Task: estimate the harmonic transition-state theory on optB88-vdW//rev-vdW-DF2 result for the reaction SiHF* → SiF* + H* on Si-terminated NiSi2(111) (remark: the same calculation in rev-vdW-DF2 missed its lab check on barriers).
Answer: log10 k_fwd (s⁻¹) at 200 °C 8.4, log10 k_fwd (s⁻¹) at 300 °C 9.2, log10 k_fwd (s⁻¹) at 400 °C 9.8 and log10 of the backward rate constant in site⁻¹ s⁻¹ at 300 °C and unit coverages 9.8

Q: What does harmonic transition-state theory on optB88-vdW//rev-vdW-DF2 give for the step Ti(C₂H₅)F₃* + H* → TiF₃* + C₂H₆* on the Al-terminated γ-TiAl(110) surface (remark: the same calculation in rev-vdW-DF2 missed its lab check on barriers; a much lower path may exist)?
A: The log10(k_f/s⁻¹) at 200 °C, per site at unit coverages is 1.0, the log10(k_f/s⁻¹) at 300 °C, per site at unit coverages is 3.3, the log10(k_f/s⁻¹) at 400 °C, per site at unit coverages is 4.9 and the log10 of the backward rate constant in site⁻¹ s⁻¹ at 300 °C and unit coverages is 5.4.

Q: What does harmonic transition-state theory on RPBE//rev-vdW-DF2 give for the reaction TiCp2* → Ti(Cp)* + (Cp)* on Al-terminated Al3Ti(110) (remark: a bond is so stretched that an adsorbate may be little more than its pieces)?
A: The log10 k_fwd (s⁻¹) at 200 °C is 12.6, the log10 k_fwd (s⁻¹) at 300 °C is 12.6 and the log10 k_fwd (s⁻¹) at 400 °C is 12.6.

Task: estimate the harmonic transition-state theory on RPBE//rev-vdW-DF2 result for the reaction CH2CCHC(CH2)OH* → CH2CCHC(CH2)O* + H* on Si-terminated PtSi(011) (axes b < a < c) (remark: the barrier may be too low, as DFT didn't follow the whole path).
Answer: log10 k_fwd (s⁻¹) at 200 °C 3.3, log10 k_fwd (s⁻¹) at 300 °C 4.6, log10 k_fwd (s⁻¹) at 400 °C 5.6, log10 of the backward rate constant in site⁻¹ s⁻¹ at 300 °C and unit coverages -2.0 and log₁₀ of the surface reaction probability per collision from the gas phase at 300 °C 0.0

Q: What does harmonic transition-state theory on optB88-vdW//rev-vdW-DF2 give for the reaction Mo(PhEt)2* + O* → Mo(cyclo[C(CHCH3)CHCHCHCHCH])(PhEt)* + OH* on Mo(321) (PhEt: ethylbenzene) (remark: the same calculation in rev-vdW-DF2 missed its lab check on barriers; the barrier may be too low, as DFT didn't follow the whole path)?
A: The log10(k_f/s⁻¹) at 200 °C, per site at unit coverages is -0.9, the log10(k_f/s⁻¹) at 300 °C, per site at unit coverages is 1.4 and the log10(k_f/s⁻¹) at 400 °C, per site at unit coverages is 3.1.

Task: estimate the harmonic transition-state theory on optB88-vdW//rev-vdW-DF2 result for the surface reaction MoO(OH)Cl₂(a) → MoO₂Cl₂(a) + H(a) on the Si termination of hexagonal MoSi₂(10-11) (remark: the same calculation in rev-vdW-DF2 missed its lab check on barriers).
Answer: log10 k_fwd (s⁻¹) at 200 °C 6.7, log10 k_fwd (s⁻¹) at 300 °C 7.8, log10 k_fwd (s⁻¹) at 400 °C 8.5 and log10 of the backward rate constant in site⁻¹ s⁻¹ at 300 °C and unit coverages 1.1

Q: What does harmonic transition-state theory on optB88-vdW//rev-vdW-DF2 give for the reaction CH₂CO* → CH₂* + CO* on Si-terminated MnP-type RhSi(011) (axes b < a < c) (remark: the same calculation in rev-vdW-DF2 missed its lab check on barriers)?
A: The log10 k_fwd (s⁻¹) at 200 °C is 5.0, the log10 k_fwd (s⁻¹) at 300 °C is 6.6, the log10 k_fwd (s⁻¹) at 400 °C is 7.7, the log10 of the backward rate constant in site⁻¹ s⁻¹ at 300 °C and unit coverages is 6.5 and the log₁₀ of the surface reaction probability per collision from the gas phase at 300 °C is 0.0.

Task: estimate the harmonic transition-state theory on rev-vdW-DF2 result for the reaction cyclo[CH2CH2CH2CHCH]* → cyclo[CH2CH2CHCHCH]* + H* on Si-terminated TaSi2(10-12) (remark: this method missed its lab check on barriers).
Answer: log10 k_fwd (s⁻¹) at 200 °C 7.3, log10 k_fwd (s⁻¹) at 300 °C 8.3, log10 k_fwd (s⁻¹) at 400 °C 9.0, log10 of the backward rate constant in site⁻¹ s⁻¹ at 300 °C and unit coverages 7.4 and log₁₀ of the surface reaction probability per collision from the gas phase at 300 °C -1.1

Q: What does harmonic transition-state theory on RPBE//rev-vdW-DF2 give for the dissociation of SiH₃Br* into SiH₂Br* and H* on the Si-terminated TiSi(210) surface (lattice parameters b < c < a) (remark: it probably has a faster way to split)?
A: The log10 k_fwd (s⁻¹) at 200 °C is 11.9, the log10 k_fwd (s⁻¹) at 300 °C is 12.1, the log10 k_fwd (s⁻¹) at 400 °C is 12.3, the log10 of the backward rate constant in site⁻¹ s⁻¹ at 300 °C and unit coverages is 12.0 and the log₁₀ of the surface reaction probability per collision from the gas phase at 300 °C is -0.1.

Task: estimate the harmonic transition-state theory on rev-vdW-DF2 result for the reaction TaNCl* → TaN* + Cl* on N-terminated ε-TaN(10-11) (remark: this method missed its lab check on barriers).
Answer: log10 k_fwd (s⁻¹) at 200 °C 6.5, log10 k_fwd (s⁻¹) at 300 °C 7.5, log10 k_fwd (s⁻¹) at 400 °C 8.2 and log10 of the backward rate constant in site⁻¹ s⁻¹ at 300 °C and unit coverages 9.2

Q: What does harmonic transition-state theory on r²SCAN+rVV10//rev-vdW-DF2 give for the reaction SiClN(CH3)2* → N(CH3)2* + SiCl* on Co/Si-terminated CoSi(100) (remark: the same calculation in rev-vdW-DF2 missed its lab check on barriers; the slab's lower magnetic state isn't used)?
A: The log10 k_fwd (s⁻¹) at 200 °C is 0.2, the log10 k_fwd (s⁻¹) at 300 °C is 2.5, the log10 k_fwd (s⁻¹) at 400 °C is 4.2 and the log10 of the backward rate constant in site⁻¹ s⁻¹ at 300 °C and unit coverages is 4.8.

Q: What does harmonic transition-state theory on r²SCAN+rVV10//rev-vdW-DF2 give for the reaction AlH(CH₃)₂* + TaBr₅* → AlH(CH₃)₂Br* + TaBr₄* on the Al-terminated Al₃Ta(110) surface (remark: the same calculation in rev-vdW-DF2 missed its lab check on barriers; further bonds break past the saddle)?
A: The log10(k_f/s⁻¹) at 200 °C, per site at unit coverages is 9.3, the log10(k_f/s⁻¹) at 300 °C, per site at unit coverages is 9.9, the log10(k_f/s⁻¹) at 400 °C, per site at unit coverages is 10.2 and the log10 of the backward rate constant in site⁻¹ s⁻¹ at 300 °C and unit coverages is 3.3.

Task: estimate the harmonic transition-state theory on rev-vdW-DF2 result for the reaction hfac* → CHC(CF3)O* + CF3CO* on Ir(211) (hfac: hexafluoroacetylacetonate) (remark: this method missed its lab check on barriers).
Answer: log10 k_fwd (s⁻¹) at 200 °C 7.0, log10 k_fwd (s⁻¹) at 300 °C 8.1, log10 k_fwd (s⁻¹) at 400 °C 8.9 and log10 of the backward rate constant in site⁻¹ s⁻¹ at 300 °C and unit coverages 3.1

Task: estimate the harmonic transition-state theory on RPBE//rev-vdW-DF2 result for the reaction Co(acac)2* → Co(CH3C(O)CHC(CH2)O)(acac)* + H* on Si-terminated CoSi2(111) (acac: acetylacetonate) (remark: the reactant is unbound in this method, so this means little).
Answer: log10 k_fwd (s⁻¹) at 200 °C 11.6, log10 k_fwd (s⁻¹) at 300 °C 12.1 and log10 k_fwd (s⁻¹) at 400 °C 12.4

Task: estimate the harmonic transition-state theory on r²SCAN+rVV10//rev-vdW-DF2 result for the reaction AlH3(N(CH3)3)* → AlH3* + N(CH3)3* on Al/Ni-terminated NiAl(110) precovered with 1.2 acac per nm² (1.64 nm² cell, acac: acetylacetonate) (remark: the same calculation in rev-vdW-DF2 missed its lab check on clean surfaces' barriers; only an estimate, as no saddle converged; may be too fast, as any rise to the separated fragments isn't counted).
Answer: log10 k_fwd (s⁻¹) at 200 °C 5.7, log10 k_fwd (s⁻¹) at 300 °C 7.1, log10 k_fwd (s⁻¹) at 400 °C 8.1 and log10 of the reactive sticking probability at 300 °C, assuming no blocking by the layer 0.0

Q: What does harmonic transition-state theory on r²SCAN+rVV10//rev-vdW-DF2 give for the dissociation of adsorbed CH₂CH(CH₂)O into adsorbed CH₂CHCH₂ and O on Rh(211) (remark: the same calculation in rev-vdW-DF2 missed its lab check on barriers; the slab's lower magnetic state isn't used)?
A: The log10 k_fwd (s⁻¹) at 200 °C is 10.3, the log10 k_fwd (s⁻¹) at 300 °C is 10.8, the log10 k_fwd (s⁻¹) at 400 °C is 11.1 and the log10 of the backward rate constant in site⁻¹ s⁻¹ at 300 °C and unit coverages is -3.2.

Task: estimate the harmonic transition-state theory on rev-vdW-DF2 result for the reaction Al(CH3CH(CH2)CH3)(acac)* → Al(CH3CH(CH2)CH3)* + acac* on Al-terminated θ-CuAl2(001) (acac: acetylacetonate) (remark: this method missed its lab check on barriers; DFT didn't follow the whole path).
Answer: log10 k_fwd (s⁻¹) at 200 °C 3.8, log10 k_fwd (s⁻¹) at 300 °C 5.4 and log10 k_fwd (s⁻¹) at 400 °C 6.6

Q: What does harmonic transition-state theory on rev-vdW-DF2 give for Al(CH₃)Cl₂(ads) → AlCl₂(ads) + CH₃(ads) on Ni(111) (remark: this method missed its lab check on barriers; a bond is so stretched that an adsorbate may be little more than its pieces; no saddle, as the path falls straight to the products)?
A: The log10 k_fwd (s⁻¹) at 200 °C is 9.8, the log10 k_fwd (s⁻¹) at 300 °C is 10.1 and the log10 k_fwd (s⁻¹) at 400 °C is 10.4.

Q: What does harmonic transition-state theory on rev-vdW-DF2 give for the reaction chd* → cyclo[CH2CHCHCHCHCH]* + H* on Ru(0001) precovered with 9.8 O per nm² (1.02 nm² cell, chd: 1,3-cyclohexadiene) (remark: this method missed its lab check on clean surfaces' barriers; the layer rearranges into a higher form than its reference, and a lower one may exist)?
A: The log10 k_fwd (s⁻¹) at 200 °C is 11.2, the log10 k_fwd (s⁻¹) at 300 °C is 11.6 and the log10 k_fwd (s⁻¹) at 400 °C is 11.9.

Q: What does harmonic transition-state theory on optB88-vdW//rev-vdW-DF2 give for the decomposition of adsorbed CNH₂ to adsorbed NH₂ and adsorbed atomic carbon over the Si-terminated (021) surface of C49-phase TiSi₂ (lattice constants a < c < b) (remark: the same calculation in rev-vdW-DF2 missed its lab check on barriers)?
A: The log10 k_fwd (s⁻¹) at 200 °C is 9.2, the log10 k_fwd (s⁻¹) at 300 °C is 9.9, the log10 k_fwd (s⁻¹) at 400 °C is 10.5 and the log10 of the backward rate constant in site⁻¹ s⁻¹ at 300 °C and unit coverages is -4.8.

Task: estimate the harmonic transition-state theory on r²SCAN+rVV10//rev-vdW-DF2 result for the bond-breaking step that turns adsorbed CH₃CH₂CH₂ into adsorbed CH₃CHCH₂ plus hydrogen adatom on Al/Ir-terminated IrAl(110) (remark: the same calculation in rev-vdW-DF2 missed its lab check on barriers).
Answer: log10 k_fwd (s⁻¹) at 200 °C 8.1, log10 k_fwd (s⁻¹) at 300 °C 8.9, log10 k_fwd (s⁻¹) at 400 °C 9.5 and log10 of the backward rate constant in site⁻¹ s⁻¹ at 300 °C and unit coverages 1.3

Task: estimate the harmonic transition-state theory on r²SCAN+rVV10//rev-vdW-DF2 result for the dissociation step *CH₃OH → *CH₃ + *OH on the (100) facet of TiN terminated by both N and Ti (remark: the same calculation in rev-vdW-DF2 missed its lab check on barriers).
Answer: log10 k_fwd (s⁻¹) at 200 °C 3.2, log10 k_fwd (s⁻¹) at 300 °C 5.1, log10 k_fwd (s⁻¹) at 400 °C 6.5, log10 of the backward rate constant in site⁻¹ s⁻¹ at 300 °C and unit coverages -6.6 and log₁₀ of the surface reaction probability per collision from the gas phase at 300 °C -4.3

Task: estimate the harmonic transition-state theory on optB88-vdW//rev-vdW-DF2 result for scission of chemisorbed COOH into adsorbed CO and adsorbed OH on CsCl-type RuSi(110) with Ru/Si termination (remark: the same calculation in rev-vdW-DF2 missed its lab check on barriers).
Answer: log10 k_fwd (s⁻¹) at 200 °C 10.5, log10 k_fwd (s⁻¹) at 300 °C 11.1, log10 k_fwd (s⁻¹) at 400 °C 11.5 and log10 of the backward rate constant in site⁻¹ s⁻¹ at 300 °C and unit coverages -0.1

Task: estimate the harmonic transition-state theory on optB88-vdW//rev-vdW-DF2 result for the bond-breaking step that turns adsorbed H₂O into adsorbed OH plus hydrogen adatom on Al/Rh-terminated RhAl(110) (remark: the same calculation in rev-vdW-DF2 missed its lab check on barriers).
Answer: log10 k_fwd (s⁻¹) at 200 °C 8.5, log10 k_fwd (s⁻¹) at 300 °C 9.2, log10 k_fwd (s⁻¹) at 400 °C 9.6, log10 of the backward rate constant in site⁻¹ s⁻¹ at 300 °C and unit coverages 3.3 and log₁₀ of the surface reaction probability per collision from the gas phase at 300 °C -1.6